Computed values

| formula | space group | system | theory | remark | result |
|---|---|---|---|---|---|
| Nb substituting for Mo in free-standing monolayer 2H-MoSe2 | - | - | r2SCAN+rVV10 | a lower bound, as the guest's own compounds aren't counted; not checked against measurements | formation energy when neutral (Mo-rich, with Nb from bcc Nb) -0.48 eV; formation energy when neutral (Se-rich, with Nb from bcc Nb) -2.53 eV |
| polar orthorhombic (Pca21) ZrO2 with Ca on 3.12% of the cation sites and Ta on 6.25% of the cation sites | - | stress-free, one quasi-random Zr29Ta2CaO64 cell, uniform polarization reversal with the polar and spacer layers swapping roles | PBEsol | not checked against measurements | energy of the reversed state relative to the start, with the dopants left in place 0.2 meV per formula unit; spontaneous polarization (half the charge switched along c) 54.5 μC/cm² |
| the reaction NH* → H* + N* on Si-terminated tetragonal WSi2(112) | - | - | rev-vdW-DF2 | this method missed its lab check; the surface itself rearranges | activation barrier from the adsorbed reactant 1.28 eV |
| gas-phase ligand exchange between SnCl2 and BH3 to form SnHCl and BH2Cl | - | - | ωB97X-D3(BJ) | - | Sn-H distance (new bond in the first product) 1.77 Å; Sn-H Mayer bond order (new bond in the first product) 0.96; Hirshfeld charge on the Sn in the first product 0.39 e |
| Ti + Ge system (two neutral atoms in free space) | - | minimum-energy electronic state among those found | scalar-relativistic r2SCAN | - | energy of the next electron configuration found above the lowest (0.25 Å apart) 0.66 eV; energy of the next electron configuration found above the lowest (0.3 Å apart) 0.69 eV; energy of the next electron configuration found above the lowest (0.4 Å apart) 0.99 eV; energy of the next electron configuration found above the lowest (0.45 Å apart) 0.66 eV; energy of the next electron configuration found above the lowest (0.5 Å apart) 0.01 eV; energy of the next electron configuration found above the lowest (0.6 Å apart) 0.02 eV |
| the gas-phase dissociative electron attachment e⁻ + AuMe(PMe3) → Au(PMe3) + CH3⁻ | - | - | B2GP-PLYP-D3(BJ)//ωB97X-D3(BJ) | not checked against measurements | thermochemical threshold energy at 0 K 3.30 eV |
| the gas-phase dissociative ionization e⁻ + Ru(CO)(N2) → Ru(CO) + N2⁺ + 2 e⁻ | - | - | CCSD(T)//ωB97X-D3(BJ) | not checked against measurements | thermochemical threshold energy at 0 K 16.35 eV |
| InGaZnO4 (amorphous, 6.9 surface OH per nm²) | - | C atom (in C2H6GaO; bonded to 3 H and C) of the adsorbed product of the step O-GaEt2* + H2O → O-GaEt(OH)* + C2H6 (earlier: GaEt3 binds at O-H and loses Et as C2H6), at a coverage of 0.86/nm² | HSE06 ΔSCF on r2SCAN+rVV10 geometries | its lab check passed, but had no case like this; one small patch, and a learned potential made the glass; the surface is metastable, as it has a lower form; the product may have lower forms | core-level C 1s binding energy (from the vacuum level of the adsorbate-free surface, calibrated to one measured line) 290.16 eV |
| oxygen impurity at the CSL Σ9 (221)[1-10] symmetric tilt boundary in fcc iridium | - | ground-state interstitial site, Γ = 1/0.89 atoms/nm² | r²SCAN | this method missed its lab check | segregation energy from a substitutional site in bulk Ir (negative if bound) -0.74 eV |
| product complex for the gas-phase ligand-exchange reaction Pt(CH2CHCH2)2 + SiH2Cl2 → Pt(CH2CHCH2)Cl + SiH2ClCH2CHCH2 | - | 2S+1 = 1 | ωB97X-D3(BJ) | - | Si-C distance (bond that the reaction forms) 1.87 Å; Si-C Mayer bond order (bond that the reaction forms) 1.06 |
| Co | P63/mmc | cleavage through a sheet of Sb on Co sites in the (0001) plane, 4.78 Sb per nm² or 1 per 4 primitive cells of the plane, neutral cell, cut between atomic planes 1.98 Å apart, with Sb on the relaxed surface after cleaving | PBEsol | - | work function (of the face with Sb) 4.45 eV |
| reactant complex of the gas-phase abstraction Ru(PhEt)(chd) + CH3 → Ru(cyclo[C(CHCH3)CHCHCHCHCH])(chd) + CH4 | - | doublet; PhEt: ethylbenzene, chd: 1,3-cyclohexadiene | PBE0-D3(BJ)//ωB97X-D3(BJ) | not checked against measurements | enthalpy at 298 K relative to the separated reactants -2.9 kJ/mol |
| the gas-phase dissociative ionization e⁻ + ZnH(SH) → ZnH⁺ + SH + 2 e⁻ | - | - | CCSD(T)//ωB97X-D3(BJ) | not checked against measurements | thermochemical threshold energy at 0 K 11.56 eV |
| gas-phase dissociative ionization e⁻ + Rh(Me-amd)(C2H4)2 → Rh(C2H4)2 + Me-amd⁺ (rearranged) + 2 e⁻ | - | Me-amd: N,N'-dimethylacetamidinato | PBE0-D3(BJ)//ωB97X-D3(BJ) | not checked against measurements | thermochemical threshold energy at 0 K 11.33 eV |
| bare α-Al2O3(0001) slab | - | band of the antisymmetric Al-O stretch of O bonded to three Al and Hf (mixed with the skeletal bend at Al bonded to six O; one mode per cell) at the reacting site after the step HfCl4 → HfCl3* + Cl*, 1.4 nm² supercell | rev-vdW-DF2 | not checked against measurements; the product may have lower forms | infrared intensity (per cell, field normal to the surface) 35 km/mol |
| the reaction SiHOH* → OH* + SiH* on Mo(111) | - | - | RPBE//rev-vdW-DF2 | - | activation barrier from the adsorbed reactant 0.32 eV |
| non-crystalline In-Zn oxide of metal composition In:Zn = 5:1 | - | Zn atom (neighbours O at 1.93, 1.97, 2.00 and 2.13 Å; nearest metal Zn at 3.00 Å; 4.0 Å from the defect) at interstitial H (charge 0; as H on metal; nearest metals Zn at 1.7 Å, In at 2.1 Å, In at 3.0 Å, In at 3.1 Å and In at 3.2 Å) | r²SCAN | a learned potential made the glass; the structure isn't a minimum in HSE06; the isotropic part lacks core polarization; this form is never the stable one in HSE06 | isotropic ⁶⁷Zn hyperfine coupling -10.6 MHz; principal ⁶⁷Zn hyperfine value (smallest in size) -4.6 MHz; principal ⁶⁷Zn hyperfine value (middle in size) -13.0 MHz; principal ⁶⁷Zn hyperfine value (largest in size) -14.2 MHz |
| free-standing (001) slab of monoclinic (P21/c) HfO2 with 2 cation layers | - | H2O uptake: 2 per 26 Å² per face | r2SCAN+rVV10 | not checked against measurements; sensitive to the arrangement of H; the k-mesh can miss a band edge | electron affinity (from the bulk band edge, mean of both faces) 1.74 eV |
| COH* → OH* + C* on Si-terminated tetragonal MoSi2(112) | - | - | rev-vdW-DF2 | not checked against measurements; the surface itself rearranges | reaction energy (each species adsorbed separately) -0.93 eV |
| Si(100)-(2×1):H,OH with one of each on every dimer and all OH along the same edge of the row | - | O atom (in a molecule with no bond to the surface; bonded to H and C; accepting an H bond from O, donating an H bond to O) of intact adsorbed MeOH, at a coverage of 0.85/nm² | r2SCAN ΔSCF on r2SCAN+rVV10 geometries | not checked against measurements | core-level O 1s binding-energy shift (relative to O bonded to H and C in gaseous MeOH) -1.74 eV; initial-state part of the O 1s shift (relative to O bonded to H and C in gaseous MeOH) 0.23 eV; final-state (screening) part of the O 1s shift (relative to O bonded to H and C in gaseous MeOH) -1.97 eV |
| cobalt at the coincidence-lattice interface of rhodium (111) with the (0001) face of β-phase Si3N4 | - | interfacial solute density of one atom per 1.56 nm², 25:3 surface cells in coincidence at 30°, Si3N4 side strained by 2% and 2% | r²SCAN | not checked against measurements; an idealized interface, with no sites tried inside the Si3N4 | segregation energy from a substitutional site in bulk Rh (negative if bound) (most stable site) -0.33 eV |
| Σ51 (551)[1-10] symmetric tilt grain boundary in CsCl-type IrAl | - | - | RPBE | not checked against measurements | work of separation 2.55 J/m² |
| CO⁺ + Ru(CO)3 + 2e⁻ fragmentation channel of gas-phase Ru(CO)4 under electron impact | - | - | B2GP-PLYP-D3(BJ)//ωB97X-D3(BJ) | not checked against measurements | thermochemical threshold energy at 0 K 15.84 eV |
| H-covered Si(001)-2×1, with one C atom just under the site | - | reaction Ge2H6(g) + H* → GeH3* + GeH4(g) (exchange with a surface group; the molecule's Ge atom gives one of its own H atoms to the leaving group, and takes the surface's) at a surface Si atom, 2.36 nm² cell | transition-state theory on rev-vdW-DF2//r2SCAN+rVV10 | not checked against measurements | log10 of the rate of crossing the barrier in s⁻¹ (from the gas at 1 Torr, per free site, 400 °C) -5.3; log10 of the rate of crossing the barrier in s⁻¹ (from the gas at 1 Torr, per free site, 600 °C) -3.3; log10 of the rate of crossing the barrier in s⁻¹ (from the gas at 1 Torr, per free site, 800 °C) -2.0; log10 of the rate of crossing the barrier in s⁻¹ (from the gas at 1 Torr, per free site, 1000 °C) -1.1; log10 of the rate constant of crossing the barrier in s⁻¹ (from the adsorbed state, 400 °C) 3.5; log10 of the rate constant of crossing the barrier in s⁻¹ (from the adsorbed state, 600 °C) 5.9 |